DFT results

ZrZn3S5 [P31m] by r2SCAN+rVV10 → total magnetic moment per atom 0.0 Bohr magnetons per atom
Ti2MnNiN4 [Pmm2] by r²SCAN → volume 11 Å³ per atom
NbSiO4 [C2] by r2SCAN+rVV10 → crystallographic density Dx 4.22 g/cc, E_compound − E_competing phases 41 meV atom⁻¹, cohesion energy 6.74 eV per atom
VNb12O12 [Im-3m] by r²SCAN (remark: the magnetic order is undecided) → total magnetic moment per atom 0.0 Bohr magnetons per atom